First-principles data

When β-PbO (at a pressure of 0.5 GPa) is calculated with HSE06+D3, the maximum distance from Pb to its first-shell neighbors is 2.459 Å and the relative volume change is -2.823 %.